First-principles data

DFT-r2SCAN gives the (101) surface of MgReO3 (space group P-1) a surface energy of 1.4 J/m².
DFT-r2SCAN predicts that the (131) surface plane of MnPd4H (space group Cmmm) has a surface energy of 1.5 J/m².
DFT-r2SCAN predicts that the (012) surface plane of CoBr2 (space group Pna21) (remark: perhaps lowered by a distortion) has a surface energy of 0.3 J/m².
r2SCAN+rVV10 predicts that the (110) surface plane of anti-Ruddlesden–Popper Ca4As2O (space group I4/mmm) has a surface energy of 0.9 J/m².
DFT-r2SCAN predicts that the (10-10) surface plane of NaAu3Sn4 (space group P63mc) has a surface energy of 0.5 J/m².
DFT-r2SCAN predicts that the (001) surface plane of CaNi4Si4 (space group I4/m) (no spin) has a surface energy of 1.4 J/m².
r2SCAN+rVV10 gives the (110) surface plane of GeTe (space group Cmcm) a surface energy of 0.3 J/m².
DFT-r2SCAN predicts that the (016) surface plane of Sm2CrNiSi4 (space group Pmmn) has a surface energy of 1.5 J/m².